Simulation summary

## MgCrV(PO4)2F2 [#2]
r2SCAN+U results
rigidity modulus: 61.5 GPa
modulus of elasticity in tension: 154 GPa
Poisson coefficient: 0.25
density ρ: 3.39 g/cc
incompressibility K: 98.9 GPa
universal anisotropic index: 1.2

## Y2RhCuAl4 [#38]
DFT-r2SCAN results
rigidity modulus: 57.5 GPa
modulus of elasticity in tension: 143 GPa
Poisson coefficient: 0.25
density ρ: 5.07 g/cc
incompressibility K: 92.1 GPa
universal anisotropic index: 0.59